Formula, Space group, Case, Method, Remark, Result
gallium mononitride, -, "Cd_Ga-V_N pair, charge +1, spin 1/2, about Cs symmetry, nucleus: Ga with 4 N at 1.93 to 1.99 Å, 6.23 Å from the atom with the most spin, mean of 2 alike", HSE06 hybrid DFT, "this charge is never the stable one; rough, as it's sensitive to the k-mesh; the isotropic part lacks core polarization", principal ⁶⁹Ga hyperfine value (smallest in size) 20.2 MHz; principal ⁶⁹Ga hyperfine value (middle in size) 20.5 MHz; principal ⁶⁹Ga hyperfine value (largest in size) 24.7 MHz
diantimony tritelluride, -, "knocked-on tellurium atom, tetradymite structure, site with 6 Sb neighbours, 140 atoms, T = 0 K, r2SCAN+rVV10 lattice, knock-on along [-0.35 1 -0.65 0.03] at 36° to the closest bond direction, path passing 0.9 Å from the Te atom 4.2 Å ahead, one run, E_PKA = 10.9 eV", r2SCAN molecular dynamics, -, distance of the struck atom from its site (at 80.47 fs) 2.14 Å; distance of the struck atom from its site (at 115.93 fs) 2.24 Å; distance of the struck atom from its site (at 175.35 fs) 2.10 Å; distance of the struck atom from its site (at 265.35 fs) 1.59 Å; distance of the struck atom from its site (at 392.85 fs) 0.60 Å; distance of the struck atom from its site (at 587.85 fs) 0.34 Å
SiC, P63mc, "As on Si's site at the C core of the basal 90° Shockley partial, 4H polytype, Burgers vector 1/3⟨1-100⟩, line along ⟨11-20⟩, glide plane (0001), core structure: glide set, with the single-period reconstruction, one defect per 12.3 Å of line", HSE06 on r2SCAN geometries, "the same calculation in r2SCAN missed its lab check in Si; the clean core has a lower form, which was corrected for", "binding energy to the dislocation (positive if they attract, charge +1) 0.25 eV"
a-In-Ga-O (cation ratio In:Ga = 2:1), -, "O atom (bonded to 1 In and 3 Ga; to 3 Ga without the defect; 3.87 Å from the defect) at an O vacancy holding two H (charge 0; as two H on metals; the missing O was bonded to 2 In and 2 Ga; nearest metals In at 1.9 Å, Ga at 2.1 Å, In at 2.1 Å, Ga at 2.9 Å and Ga at 3.4 Å)", HSE06 on r2SCAN geometries, such values missed their lab check; a learned potential made the glass; includes a lasting rearrangement of the glass, quadrupole coupling C_Q of ¹⁷O 3.45 MHz
free-standing (111) slab of polar orthorhombic (Pca21) ZrO2 with 6 cation layers, -, "polar axis c, with 1 × (OH⁻ added on the positive face and H⁺ added on the negative face), doped with 1 La for Zr and 1 interstitial H per 46 Å² cell, dopants in the middle layers", r2SCAN+rVV10, not checked against measurements, mean change on doping in the bond vectors of cation layer 1 (counted from the polarization's positive face) 0.01 Å; mean change on doping in the bond vectors of cation layer 2 (counted from the polarization's positive face) 0.02 Å; mean change on doping in the bond vectors of cation layer 3 (counted from the polarization's positive face) 0.10 Å; mean change on doping in the bond vectors of cation layer 4 (counted from the polarization's positive face) 0.23 Å; mean change on doping in the bond vectors of cation layer 5 (counted from the polarization's positive face) 0.07 Å; mean change on doping in the bond vectors of cation layer 6 (counted from the polarization's positive face) 0.02 Å
a single Mo adatom at a B step (with a triangular microfacet) of Co(0001), -, -, RPBE, the same calculation in r2SCAN+rVV10 missed its lab check on metal adatoms, "adsorption energy at the step's foot, from the free atom (negative if bound) -4.064 eV"
wet-etch step in which aqueous HF2⁻ breaks the V-O bond of the V2O5 cluster model VO(OH)2-OVO(OH)2, -, "3 additional explicit H₂O, etchant at 1 mol L⁻¹, path starting with binding of the new group at the metal center", LC-ωPBE-D3(BJ)/SMD//B3LYP-D4, "this method missed its lab check; in ωB97M-V/SMD it lies below a neighboring minimum, so is no barrier from that side; includes the metal's uptake of water; the metal may hold too few waters; forms with a further bridge, which can be much lower, were left out", "Gibbs energy of the third transition state relative to the separated reactants (H transfer, 25 °C) 6.8 kJ/mol"
isolated Cs atom on substrate-free 1T-PtS2 single layer with a cross-layer S vacancy pair on nearest-neighbour top and bottom sites, -, -, HSE06+rVV10 on r2SCAN+rVV10 geometries, not checked against measurements; the empty opening is metastable, barrier to pass through the sheet from where it lands 4.44 eV
interstitial H in amorphous In-Hf oxide (In:Hf = 5:1), -, 155-atom sample no. 4, HISS, "a learned potential made the glass; the activation energy is too high, to judge by measurements on In-Ga-Zn oxides", long-range migration barrier from the deepest site (charge +1) 1.56 eV
pristine AlN(10-10), -, "ordered monolayer of the amine C18H39N (R-NH2 → RNH2*, R = octadecyl), packing density 4.32 molecules/nm², 2 per supercell", optB88-vdW on rev-vdW-DF2 geometries, "not checked against measurements; protons moved, so the layer isn't quite the equation's product", "reaction energy per molecule (from the uncoated surface and the gas, negative if favourable) -4.55 eV"
iron substituting for gallium near the interface of amorphous SiO2 on amorphous InGaZnO4, -, "2.6 Å deep in a-InGaZnO4, measured from interface 1", r2SCAN meta-GGA, one site in one model; shallow levels aren't counted, stable charge with the Fermi level at the VBM of amorphous InGaZnO4 1 e; stable charge with the Fermi level at the CBM of amorphous InGaZnO4 0.00 e
unmodified platinum (111), -, "ordered monolayer of the phosphonic acid C6H7O3P (R-PO(OH)2 → RPO3H* + ½ H2, R = phenyl), packing density 3.75 molecules/nm², 1 per supercell", rev-vdW-DF2, -, mean number of bonds to the surface 2 per molecule; mean bond length from the molecule's O to the surface's Pt 2.16 Å
"In-Ga-Zn oxide (amorphous, 3:1:1 metal atomic ratio)", -, "Zn atom (bonded to 5 O; 3.92 Å from the defect) at an O vacancy with one H 2.1 Å away (charge -1; as H on metal; the missing O was bonded to 1 In and 3 Zn; the metals nearest to the vacant site are Zn at 1.6 Å, Zn at 1.9 Å, In at 2.0 Å, Zn at 2.7 Å and Zn at 3.3 Å)", HSE06 on r2SCAN geometries, "such values missed their lab check; a learned potential made the glass; it may ionize in a larger cell; metals trap two of the electrons, and in HSE06 such forms are almost never as stable as charge +1; the sign means little, as η is near 1", quadrupole coupling C_Q of ⁶⁷Zn -7.0 MHz
Cl–Si(100)(2×1) with one Si–Cl bond per dimer atom, -, "C atom (in C13H17HfO; bonded to 3 C and Hf; one of 2 alike) of reacted Hf(MeCp)2Me(OMe) (split into C13H17ClHfO (with Cl from the slab, with no bond to the surface) and CH3 (on Si)), surface coverage 0.42 nm⁻²", HSE06 ΔSCF on r2SCAN+rVV10 geometries, not checked against measurements; other products may be lower, core-level C 1s binding-energy shift (relative to C bonded to 3 C and Hf in gaseous Hf(MeCp)2Me(OMe)) -0.51 eV
amorphous In-Zn oxide (In:Zn = 5:1), -, "O atom (bonded to 3 In; to 4 In without the defect; 3.02 Å from the defect) at an O vacancy holding one H (charge -1; as H on metal; the missing O was bonded to 3 In; nearest metals In at 1.9 Å, In at 2.0 Å, In at 3.4 Å, In at 3.5 Å and Zn at 3.5 Å)", LAK on r2SCAN geometries, "such values missed their lab check; a learned potential made the glass; it may ionize in a larger cell; metals trap two of the electrons, and in HSE06 such forms are almost never as stable as charge +1", quadrupole coupling C_Q of ¹⁷O 4.59 MHz
hydroxylated m-HfO2(-111) (2.3 terminal OH and 2.3 μ-OH per nm²), -, "band of the C-C stretch of CH3 bonded to C (2 modes per cell) at the reacting site after the step O-H* + GaEt3 → O-GaEt2* + C2H6, A_cell = 1.3 nm²", rev-vdW-DF2, the product may have lower forms, mean length of the stretching bonds 1.534 Å
"In-Ga-Zn oxide (amorphous, 2:1:3 metal atomic ratio)", -, "O atom (neighbours Ga at 1.86 Å (which has 4 O), Zn at 1.99 Å (4 O), Zn at 2.09 Å (4 O), In at 2.18 Å (6 O)), defect-free, melt-quenched sample 7", r2SCAN ΔSCF, not checked against measurements; a learned potential made the glass, core-level O 1s binding-energy shift (relative to its element's mean in the defect-free film) 0.82 eV
"In-Ga-Zn oxide (amorphous, 1:1:4 metal atomic ratio)", -, "Zn atom (with a share of the trapped electrons; neighbours O at 2.03, 2.03 and 2.10 Å; nearest metal Ga at 2.49 Å; 1.74 Å from the defect) at an O vacancy holding one H (charge -1; as H on metal; the missing O was bonded to 1 Ga and 2 Zn; nearest metals Ga at 1.6 Å, Zn at 1.7 Å, Zn at 2.3 Å, Zn at 3.1 Å and Zn at 3.2 Å)", r2SCAN meta-GGA, "not checked against measurements; a learned potential made the glass; metals trap two of the electrons, and in HSE06 such forms are almost never as stable as charge +1; without the cell's charged background, about 0.2 eV higher per unit of positive charge; with the core hole its sign may differ", initial-state Zn 1s binding-energy shift (relative to its element's mean in the defect-free film) 0.50 eV; initial-state Zn 1s binding-energy shift (relative to the same atom without the defect) 0.58 eV
beta-Si3N4, P63/m, "Si on N's site next to Ti on Si's site, in its lowest form at each charge", DD-r2SCAN, not checked against measurements, "lowest principal value of the elastic dipole (positive if it expands the crystal) (charge +1, Fermi level at the valence band top) 17.1 eV; middle principal value of the elastic dipole (positive if it expands the crystal) (charge +1, Fermi level at the valence band top) 25.4 eV; highest principal value of the elastic dipole (positive if it expands the crystal) (charge +1, Fermi level at the valence band top) 45.7 eV"
"OH-terminated SiO2(101) (α-cristobalite, single silanols, 4.9 OH nm⁻²)", -, "etch step (*O)3Si(NH2) + HF(g) + H2O(g) → (*O)2SiF(NH2) + *OH + H2O(g) (HF breaking the Si-O back bond, with H2O as the proton's relay), 1.63 nm² slab model", HSE06-D3(BJ)//r2SCAN+rVV10 with a ωB97M-V cluster correction, r2SCAN+rVV10 missed its lab check on barriers, transition-state energy (relative to the separated reactants) -0.13 eV; reverse barrier (from the adsorbed products) 0.08 eV
MoP, P-6m2, "dissolved In, rich limits set by the pure elements or spontaneous vacancies, ignoring other compounds", optB86b-vdW on r2SCAN geometries, not checked against measurements, "equilibrium activation energy of diffusion as an interstitial, from its most stable site (Mo-rich) 7.73 eV; equilibrium activation energy of diffusion as an interstitial, from its most stable site (P-rich) 7.06 eV"
a 2-atom Nb cluster on monolayer 1T-HfS2, -, lowest flat-lying form, r2SCAN+rVV10, -, shortest Nb-Nb distance within the cluster 3.05 Å; shortest distance to a surface S atom 2.34 Å; net Bader charge on the cluster 1.78 e; net Hirshfeld spin moment on the cluster 1.4 μB; adhesion energy against the free cluster frozen in this shape (positive if bound) 7.49 eV
the reaction SiH3N(CH3)2* → N(CH3)2* + SiH3* on Si-terminated IrSi(011) (axes b < a < c) precovered with 2.5 CH2CHCH2 per nm², -, 1.57 nm² cell, optB88-vdW//rev-vdW-DF2, "the same calculation in rev-vdW-DF2 missed its lab check on clean surfaces' barriers; the layer rearranges into a higher form than its reference, and a lower one may exist; it may split as it lands; the path may rise further; only an estimate, as no saddle converged", activation barrier from the adsorbed reactant 0.29 eV
O vacancy near the Si(001)/nitrided SiO2 interface, -, "interface 1, depth 2.7 Å into a-SiO2, 2 silicon neighbors", HSE06 hybrid DFT, one site in one model; shallow levels aren't counted, stable charge across the gap of Si 0.00 e
wurtzite Al0.75Sc0.25N with hafnium substituted on 6.25% of cation sites and a compensating cation-vacancy concentration of 2.08% of cation sites, -, "(0001)-oriented film at -1% epitaxial strain, biaxial, one Al32Sc12Hf3N48 special quasirandom structure, uniform switching through the hexagonal layered (h-BN-type) phase", r2SCAN+rVV10, -, mean travel of the anions relative to the cations 1.025 Å; effective charge of an anion over its travel -2.99 e
oxygen ingress at the Ni/Si-terminated (010) face of NiSi, -, "axes b < a < c, 1.7 O atoms/nm², from its most stable site up to 2.15 Å deep to that 2.15 to 4.3 Å deep", BEEF-vdW + harmonic transition-state theory on rescaled rev-vdW-DF2 geometries and vibrations, "not checked against measurements; rough, as the saddle is mainly a motion of other atoms; the saddle leads to a state with a displaced host atom", log10 of the rate constant in s⁻¹ (200 °C) 6.0; log10 of the rate constant in s⁻¹ (300 °C) 7.3; log10 of the rate constant in s⁻¹ (400 °C) 8.1
a-In-Ga-O (cation ratio In:Ga = 3:1), -, "O atom (bonded to 2 In and 1 Ga at 1.82 to 2.13 Å), defect-free, melt-quenched sample 8", r2SCAN meta-GGA, such values missed their lab check; a learned potential made the glass, quadrupole coupling C_Q of ¹⁷O 5.55 MHz; field-gradient asymmetry η 0.73
interstitial B near the interface of HfO2/SiO2 on Si(001) (model 2), -, "0.0 Å into the amorphous SiO2 from interface 3, the second interface of SiO2 with HfO2, bonded to 2 O at charge +3, bonded to 2 Hf + 1 O at charge -1", HSE06 hybrid DFT, one site in one model; this method missed its lab check, isotropic B-11 hyperfine coupling of the atom with the most spin (charge state 0) 23.5 MHz
gaseous ReF5, -, name: rhenium pentafluoride, binary-encounter-Bethe (BEB) theory on G0W0 levels//ωB97X-D3(BJ), not checked against measurements, total electron-impact ionization cross section at 100 eV 10.2 Å²; total electron-impact ionization cross section at 200 eV 9.47 Å²; total electron-impact ionization cross section at 500 eV 6.30 Å²; total electron-impact ionization cross section at 1000 eV 4.02 Å²
TiN(001)/m-HfO2(010)/TiN(001) (+3.7 O/nm²), -, O atom (bonded to 1 Si at 1.69 Å and 3 Hf at 2.22 to 2.46 Å; bonded to the added Si; 4.3 Å into the monoclinic HfO2(010) from the electrode's outer plane) at Si on Hf's site (3.6 Å into the monoclinic HfO2(010) from the electrode's outer plane) in a stack, LAK ΔSCF on r2SCAN geometries, atoms' shifts narrowly missed their lab check; one small model of the interface; includes a wider rearrangement of the stack; the oxide's binding energies are probably too high, "core-level O 1s binding energy (from the Fermi level, calibrated to one measured line) 532.20 eV"
titanium disilicide, Cmcm, "Ir_Ti center, chemical-potential range limited by precipitation of the pure elements or by vacancies forming spontaneously, without other compounds as competing phases", r2SCAN meta-GGA, not checked against measurements, "solution energy (Ti-rich, Ir from bulk Ir) 2.20 eV; solution energy (Si-rich, Ir from bulk Ir) 0.79 eV"
"thermal ALD of Ni on Ni(111) from Ni(dmap)2, then CH3CH2I, then H2", -, "doses: 10 Pa for 2 s then 100 Pa for 10 s then 100 Pa for 10 s, with 5 s purges, dmap: 1-dimethylamino-2-propoxide", a mean-field microkinetic model on r2SCAN+rVV10//rev-vdW-DF2 (worse than guessing on published processes), "this model missed its lab check; the model has no sink for the precursor's carbon, so any that stays limits growth; self-limited growth", net Ni growth per cycle (200 °C) 1.7 atoms/nm²; net Ni growth per cycle (300 °C) 1.3 atoms/nm²; net Ni growth per cycle (400 °C) 2.1 atoms/nm²